Simulation summary

crystal & case & method & remark & average adatom–adatom binding energy per atom of the cluster, isolated-adatom reference (positive = attractive) [eV] & detachment energy of one atom to an isolated adatom [eV] \\
\hline
Sn_4 on Ru(0001) with 1 ML of H in fcc hollows & best structure from the search, no reaction with the substrate & PBEsol & the same calculation in r2SCAN+rVV10 missed its lab check; includes the adatoms' reaction with the surface's H & 0.09 & 0.15 \\